Calculated properties

AgCu2Sn (Fm-3m) (+3% biaxial strain in the (111) plane) was studied in PBE+D3(BJ), where its density of states within about 0.2 eV of the Fermi level equals 0.242 states/eV per atom and its mean Fermi velocity equals 10.83 10⁵ m/s.